Simulation summary

Task: estimate the LAK ΔSCF on r²SCAN geometries result for a Zn atom (neighbours O at 1.91, 1.99 and 2.03 Å; H at 1.69 Å; nearest metal In at 3.05 Å; 1.69 Å from the defect) at an O vacancy holding two H (charge +2; as one H on metal and a hydroxyl; the missing O was bonded to 1 In, 1 Ga and 2 Zn; nearest metals Ga at 1.8 Å, Zn at 2.1 Å, In at 2.3 Å, Zn at 2.5 Å and Zn at 3.3 Å) in amorphous InGaZnO4 (cooled at 270 K/ps) (remark: not checked against measurements; a learned potential made the glass; without the cell's charged background, about 0.2 eV higher per unit of positive charge).
Answer: EB(Zn 2p) − ⟨EB(Zn 2p, defect-free film)⟩ 0.33 eV